## HO–Si(CH2)(O)–O–Si–CCH surface dimer at +0.5% strain
VASP (PBE, half hole) results
O 1s XPS peak shift: 0.84 eV
Si 2p chemical shift for the right-hand atom: 1.41 eV

## HO–Si(NH)–O–Si–H dimers at +0.5% strain
Quantum ESPRESSO (PBE, equivalent core) results
O 1s XPS peak shift: 0.46 eV
Si 2p chemical shift for the right-hand atom: 1.24 eV

## Si–Si(O) dimer bearing H2N– (left) and –OH (right) groups and subjected to +2% strain
Quantum ESPRESSO (PBE, equivalent core) results
O 1s XPS peak shift: 0.03 eV
Si 2p XPS shift of the left-hand atom: 0.46 eV

## H3C–Si(μ-O)Si(O)(O)–OH dimer subjected to +2% strain
VASP (PBE, initial state) results
O 1s XPS peak shift: 0.00 eV
Si 2p XPS shift of the left-hand atom: 0.41 eV
Si 2p chemical shift for the right-hand atom: 1.63 eV

## surface of HO–Si–Si(O)–F dimers strained by +0.5%
VASP (PBE, half hole) results
O 1s XPS peak shift: -0.31 eV
Si 2p chemical shift for the right-hand atom: 1.28 eV

## F–Si–O–Si–OCH3 dimer configuration under +2% strain
VASP (PBE, initial state) results
O 1s XPS peak shift: -0.44 eV
Si 2p XPS shift of the left-hand atom: 1.10 eV
Si 2p chemical shift for the right-hand atom: 0.71 eV

## HO-Si-CH2-Si(O)(O)-F dimer configuration (ε = +1.5%)
Quantum ESPRESSO (PBE, equivalent core) results
O 1s XPS peak shift: 0.02 eV
Si 2p chemical shift for the right-hand atom: 3.83 eV

## NC-Si-NH-Si(NH)(O)-F dimer configuration (ε = −0.4%)
Quantum ESPRESSO (PBE, equivalent core) results
O 1s XPS peak shift: -0.65 eV
Si 2p chemical shift for the right-hand atom: 3.33 eV

## H2N–Si(μ-O)Si(CH2)–NH2 dimer subjected to +2% strain
VASP (PBE, half hole) results
O 1s XPS peak shift: -0.85 eV
Si 2p chemical shift for the right-hand atom: 1.37 eV

## H2P–Si(μ-NH)Si–OH dimer
Quantum ESPRESSO (PBE, equivalent core) results
O 1s XPS peak shift: 0.15 eV
Si 2p XPS shift of the left-hand atom: 0.98 eV
Si 2p chemical shift for the right-hand atom: 1.41 eV

## HO–Si(NH)(O)–CH2–Si–PH2 dimers at +2% strain
Quantum ESPRESSO (PBE, equivalent core) results
O 1s XPS peak shift: 0.40 eV
Si 2p XPS shift of the left-hand atom: 2.82 eV

## HO–Si(O)–Si–SH surface dimer under +0.5% strain
VASP (PBE, initial state) results
O 1s XPS peak shift: -0.31 eV
Si 2p chemical shift for the right-hand atom: 0.23 eV